{"formula": "β-magnesium molybdate", "xc": "r2SCAN + spin-orbit coupling", "energy separation of the spin-split valence bands [meV]": 0.00, "coefficient α of the SOC-induced valence-band spin splitting [eV Å]": 0.00, "conduction-electron spin splitting [meV]": 0.00, "linear spin-splitting coefficient of the conduction band [eV Å]": 0.00}
{"formula": "Ag2WSe4", "sg": "I-42m", "xc": "r2SCAN+rVV10", "shear modulus μ [GPa]": 14.3, "elastic modulus [GPa]": 35.8, "Poisson ratio (ν)": 0.26, "density [g/cc]": 6.38, "bulk modulus [GPa]": 21.5, "universal anisotropic index": 1.2}